Task: estimate the PBEsol on HSE06 geometries result for a nearest-neighbor Ta_Hf–Sr_Hf pair in monoclinic hafnia [P21/c, no. 14] (charge -2, spin 1/2, about C1 symmetry, nucleus: Hf with 7 O at 2.04 to 2.25 Å, 3.54 Å from the atom with the most spin) (remark: hardly checked against measurements for such a metal; the isotropic part lacks core polarization).
Answer: isotropic ¹⁷⁷Hf hyperfine coupling a 4.82 MHz and axial ¹⁷⁷Hf hyperfine coupling b (A∥ = a + 2b) -0.25 MHz